First-principles data

a (11-20)-oriented AuV4C2S surface (space group P-6m2) (d_slab = 4.5 Å) was studied in PBEsol+DMFT, where its largest paramagnetic-state d-shell local moment at long times equals 0.253 Bohr magnetons, its largest instantaneous d-electron local moment equals 1.823 Bohr magnetons and its quasiparticle mass renormalisation equals 1.258. A neutral Cr-on-Te antisite in Ni3CrTe4 (space group P-43m) (32-atom simulation cell) was studied in PBEsol+DMFT, where its largest paramagnetic-state d-shell local moment at long times equals 4.640 Bohr magnetons and its largest instantaneous d-electron local moment equals 4.684 Bohr magnetons. Within PBEsol+DMFT, a neutral missing Co atom in CoZrC (space group P-62m) (27-atom simulation cell) is found to have a largest paramagnetic-state d-shell local moment at long times of 0.654 Bohr magnetons and a largest instantaneous d-electron local moment of 1.530 Bohr magnetons. Within PBEsol+DMFT, a (001)-oriented VRb2Se5 surface (space group C2) (d_slab = 9.8 Å) (remark: not the ground state) is found to have a largest paramagnetic-state d-shell local moment at long times of 0.062 Bohr magnetons and a largest instantaneous d-electron local moment of 1.732 Bohr magnetons. Within PBEsol+DMFT, a (010)-oriented Mn6Ta5Hf surface (space group Cmmm) (d_slab = 12.9 Å) is found to have a largest paramagnetic-state d-shell local moment at long times of 1.058 Bohr magnetons, a largest instantaneous d-electron local moment of 2.219 Bohr magnetons and a quasiparticle mass renormalisation of 1.714. Within PBEsol+DMFT, CoMo15 (space group Pm-3m) is found to have a largest paramagnetic-state d-shell local moment at long times of 0.954 Bohr magnetons and a largest instantaneous d-electron local moment of 1.763 Bohr magnetons. Within PBEsol+DMFT, a neutral missing Re atom in Re2NiO8 (space group P-3m1) (33-atom simulation cell) is found to have a largest paramagnetic-state d-shell local moment at long times of 1.831 Bohr magnetons and a largest instantaneous d-electron local moment of 1.889 Bohr magnetons. Within PBEsol+DMFT, ZnNi2SrF8 (space group Cmmm) is found to have a largest paramagnetic-state d-shell local moment at long times of 1.940 Bohr magnetons and a largest instantaneous d-electron local moment of 1.955 Bohr magnetons. Within PBEsol+DMFT, the (010) surface of Nb8Ir (space group Fmmm) (9.7 Å film) is found to have a largest paramagnetic-state d-shell local moment at long times of 0.300 Bohr magnetons, a largest instantaneous d-electron local moment of 1.831 Bohr magnetons and a quasiparticle mass renormalisation of 1.139. Within PBEsol+DMFT, a Ti-on-Ga substitution in L12 GaFe3 (dopant: Ti, 25%) is found to have a largest paramagnetic-state d-shell local moment at long times of 1.516 Bohr magnetons and a largest instantaneous d-electron local moment of 2.198 Bohr magnetons. A Hf-on-Mn substitution in D019 GaMn3 (space group P63/mmc) (1/18 substitution) was studied in PBEsol+DMFT (remark: not the ground state), where its largest paramagnetic-state d-shell local moment at long times equals 3.072 Bohr magnetons and its largest instantaneous d-electron local moment equals 3.367 Bohr magnetons. GeTiTe3 (space group R-3) was studied in PBEsol+DMFT, where its largest paramagnetic-state d-shell local moment at long times equals 0.534 Bohr magnetons, its largest instantaneous d-electron local moment equals 1.610 Bohr magnetons and its quasiparticle mass renormalisation equals 1.542. CrTiHf2N4 (space group I-4m2) was studied in PBEsol+DMFT, where its largest paramagnetic-state d-shell local moment at long times equals 2.757 Bohr magnetons and its largest instantaneous d-electron local moment equals 3.070 Bohr magnetons. Ir3Co (space group Pm-3m) was studied in PBEsol+DMFT, where its largest paramagnetic-state d-shell local moment at long times equals 0.406 Bohr magnetons, its largest instantaneous d-electron local moment equals 1.537 Bohr magnetons and its quasiparticle mass renormalisation equals 1.219. Within PBEsol+DMFT, NbTiZrN3 (space group C2/c) is found to have a largest paramagnetic-state d-shell local moment at long times of 0.126 Bohr magnetons, a largest instantaneous d-electron local moment of 1.608 Bohr magnetons and a quasiparticle mass renormalisation of 1.141. Within PBEsol+DMFT, Ga4Ti2Dy (space group I4/mmm) is found to have a largest paramagnetic-state d-shell local moment at long times of 0.294 Bohr magnetons, a largest instantaneous d-electron local moment of 1.659 Bohr magnetons and a quasiparticle mass renormalisation of 1.204.